DFT results

We ran r2SCAN+rVV10 on the (0001) surface of Sm2Ga2Te in R-3m and found that its γ$_{surf}$ is 1.24 J m-2. We ran r²SCAN on TaV$_{3}$(2 1 0) in Fm$\bar{3}$m and found that its γ$_{surf}$ is 2.57 J m-2.